Simulation summary

[r2SCAN] GdO₁₆WZr₆ (I4̄m2) (remark: the magnetic order is undecided): magnetic moment = 0.33 μB/atom
[r2SCAN] Ge₂Mn₂Y (I4/mmm): magnetic moment = 0.00 μB/atom
[MS2] Ca₇Nb₂O₁₂ (R32): magnetic moment = 0.00 μB/atom
[r2SCAN] Al₈C₈LaPa (P1̄): magnetic moment = 0.00 μB/atom
[PBEsol] Bi₂Se (P3̄m1): magnetic moment = 0.00 μB/atom
[HSEsol] BiBr₂ClSSe₃W₂ (C2): magnetic moment = 0.00 μB/atom
[r2SCANh] Al₁₆O₃₂Sn₇Zn (Pm): magnetic moment = 0.00 μB/atom
[r2SCAN+rVV10] K2HgCdF6 (P21/c): magnetic moment = 0.00 μB/atom